DFT results

A neutral Ga monovacancy (VGa) in CuAu-ordered GaSb$_{0.5}$As$_{0.5}$ (Ga-rich) was studied in r2SCAN+rVV10, where its formation energy equals 2.40 eV.
Mg on Hf's site next to interstitial H in HfZrO4 (Pc) (an ordered alloy) was studied in r²SCAN, where its binding energy E$_{b}$ (Mg$_{\mathrm{Hf}}$′′ + H$_{\mathrm{i}}^{•}$ -> (Mg$_{\mathrm{Hf}}$-H$_{\mathrm{i}}$)′, positive = bound) equals 0.79 eV and its binding energy E$_{b}$ (Mg$_{\mathrm{Hf}}$′′ + H$_{\mathrm{i}}$′ -> (Mg$_{\mathrm{Hf}}$-H$_{\mathrm{i}}$)′′′, positive = bound) equals -0.05 eV.
Within r²SCAN, a neutral Ti monovacancy (VTi) in rhombohedral titanium aluminum nitride (Ti$_{2}$AlN) (#160) (3a site (0, 0, 0.22), Ti-rich conditions) is found to have a defect formation energy without geometry optimisation of 3.90 eV and a change in net magnetic moment of 0.0 μB.
A dilute Zr solute in PtGe2 (Pnnm) was studied in r²SCAN (remark: it replaces Ge; with a chemical potential of 0.0 eV for the replaced atom), where its solution energy relative to the elemental solute equals -0.20 eV.
Within r²SCAN, the S–vacancy pair moving on the Si sublattice in 4H-silicon carbide (1+ charge state, unpaired electrons: 1) (remark: this method missed its lab check) is found to have a barrier height for (0 0 1) in-plane migration of 5.70 eV.
Within r²SCAN, the (111) surface of TaMnIrPt (Pmmm) (ending in TaMnIrPt over TaMnIrPt) is found to have a direction-averaged surface stress (tensile positive) of 2.5 N/m.
Within HSE06, Ge substituting for Al adjacent to Ge substituting for Al (GeAl–GeAl) in alpha-alumina is found to have a metastable (−/2−) level relative to the valence band maximum of 5.62 eV, a metastable (−/2−) level's depth below the conduction band minimum of 2.48 eV, a metastable (2−/3−) level relative to the valence band maximum of 7.99 eV and a metastable (2−/3−) level's depth below the conduction band minimum of 0.12 eV.
B substituting for Al adjacent to an interstitial H atom (B$_{\mathrm{Al}}$–H$_{\mathrm{i}}$) in wurtzite aluminum nitride (#186) was studied in HSE06, where its metastable (+/0) level relative to the valence band maximum equals 4.36 eV, its metastable (+/0) level's depth below the conduction band minimum equals 1.24 eV, its metastable (0/−) level relative to the valence band maximum equals 3.51 eV and its metastable (0/−) level's depth below the conduction band minimum equals 2.09 eV.
Ca substituting for Y adjacent to Zr substituting for Y (CaY–ZrY) in cubic yttrium oxide (#206) was studied in HSE06, where its binding energy E$_{b}$ (E$_{F}$ at midgap, positive = bound) equals 0.37 eV, its binding energy E$_{b}$ (E$_{F}$ at the CBM, positive = bound) equals -0.18 eV and its binding energy E$_{b}$ (neutral pair from neutral constituents, positive = bound) equals 4.89 eV.
Within r²SCAN, the (110) surface of cubic Laves phase GdMg$_{2}$ (terminated by half a plane of Mg over GdMg) is found to have a surface energy γ of 0.99 J/m2.
The (100) surface of spinel magnesium orthogermanate (terminated by half a plane of Mg$_{2}$O$_{4}$ over Ge, from the bulk band edges) was studied in r²SCAN, where its CBM depth below vacuum equals 5.04 eV.
Within r²SCAN, the (10$\bar{1}$1) surface of hexagonal intermetallic Zr$_{5}$Pt$_{3}$ (#193) (terminated by Zr over Pt) is found to have a work function Φ of 3.56 eV.
Al substituting for Si (AlSi) in niocalite (Ca$_{7}$NbSi$_{4}$O$_{17}$F) (on the 2a site, fractional coordinates 0.03, 0.43, 0.45) was studied in r2SCAN with HSE06 band edges, where its (0/−) level relative to the valence band maximum equals 1.10 eV and its (0/−) level's depth below the conduction band minimum equals 4.49 eV.
Within r2SCAN+rVV10, rhombohedral Eu$_{2}$TeBr$_{2}$ (#166) is found to have a volume magnetization μ$_{0M}$ of 0.93 T.
Within r2SCAN+rVV10, the (011) surface of orthorhombic gallium bismuth arsenide (Ga$_{4}$BiAs$_{3}$) (#38) (terminated by Ga over Ga and 2 As) is found to have a work function Φ of 3.51 eV.
The (001) surface of orthorhombic ordered Sb$_{2}$Se$_{1.5}$S$_{1.5}$ (#26) (terminated by S over Sb, from the bulk band edges) was studied in r2SCAN+rVV10, where its VBM depth below vacuum equals 5.61 eV.